First-principles data

HSE06 hybrid DFT gives tetragonal Al3PdSr (space group I4mm) (strained +1.12% in shear between [001] and [110]) a calculated band gap of 0.00 eV.

HSE12 predicts that tetragonal Al4Sr (space group I4/mmm) has a calculated band gap of 0.00 eV.

MN15-L gives tetragonal BeCN2 (space group I-4m2) ([001] axis strained uniaxially by +2%) a calculated band gap of 4.53 eV.

DFT (PBEsol) gives tetragonal ordered ZrIn0.5Al0.5 (space group P4/mmm) ((100) plane strained biaxially by +1%, remaining dimensions unchanged) a calculated band gap of 0.00 eV.

HISS predicts that tetragonal GaCuSr (space group P4/nmm) has a calculated band gap of 0.00 eV.

r2SCAN meta-GGA gives WNb2C3 (space group Amm2) a calculated band gap of 0.00 eV.

rev-vdW-DF2 gives tetragonal PdK2H2 (space group I4/mmm) a calculated band gap of 0.90 eV.

PBEsol+U gives monoclinic AgSe2O5 (space group C2/c) a calculated band gap of 0.00 eV.

r²SCAN50 predicts that triclinic Al2AsPSe6Te2 (space group P1) has a calculated band gap of 3.06 eV.

rVV10 gives YZr2Al (space group P4/mmm) (on the lattice of ScZr2Al) a calculated band gap of 0.00 eV.

LC-ωPBE gives orthorhombic Y2La2O4TeSe (space group Amm2) ((001) plane strained biaxially by +2%, remaining dimensions unchanged) a calculated band gap of 7.22 eV.

HSE06 hybrid DFT gives Hg2Zn2Se3Te (space group C2) a calculated band gap of 0.87 eV.

r2SCAN meta-GGA gives CrRu2Pb (space group R-3m) a calculated band gap of 0.00 eV.

HSE06 hybrid DFT gives tetragonal ordered CuS0.5Te0.5 (space group P-4m2) a calculated band gap of 0.00 eV.

HSE06+D3 gives Ga2TeS4 (space group C2/m) a calculated band gap of 2.33 eV.

SCAN gives cubic ZnCuNiMg (space group F-43m) a calculated band gap of 0.00 eV.

PBEsol+DMFT gives Ta7Cr (space group Cmmm) a calculated band gap of 0.00 eV.

HSEsol predicts that trigonal CuIr2Mg6 (space group P-3m1) has a calculated band gap of 0.00 eV.

revM06 gives rhombohedral ordered Mg0.5Zn0.5O (space group R-3m) ([0001] axis strained uniaxially by +1.6%) a calculated band gap of 6.24 eV. In experiments on Mg0.5Zn0.5O (alloy), the band gap is 4.5 eV (film).

HSE12s predicts that hexagonal SnTi4N2O (space group P-6m2) has a calculated band gap of 0.00 eV.

DD-r²SCANH gives monoclinic SnCa2Ba3S6 (space group C2) a calculated band gap of 3.08 eV.

r²SCAN+D3(BJ) gives rhombohedral GeBiTe3 (space group R-3) a calculated band gap of 0.65 eV.

HSE12s gives monoclinic GaAgSe2O8 (space group C2/m) a calculated band gap of 4.05 eV.

HSE06 hybrid DFT gives orthorhombic MnEuSbF (space group Pmmn) (at 4.5 GPa) a calculated band gap of 1.10 eV.